{"formula": "KSc2OTe2", "sg": "P4/mmm", "case": "(001) surface", "xc": "DFT-r2SCAN", "surface energy [J/m²]": 0.24}
{"formula": "GeTc2V", "sg": "Fm-3m", "case": "(331) surface plane", "xc": "r²SCAN+rVV10", "surface energy [J/m²]": 3.00}
{"formula": "Bi2Ca2O7", "sg": "Imma", "case": "(010) surface plane", "xc": "DFT-r2SCAN", "remark": "perhaps lowered by a distortion", "surface energy [J/m²]": 1.20}
{"formula": "elemental sodium", "sg": "P4_2/mnm", "case": "(001) surface plane", "xc": "DFT-r2SCAN", "surface energy [J/m²]": 0.24, "lab value": "Na (Im-3m): mean surface energy 0.28 J/m²"}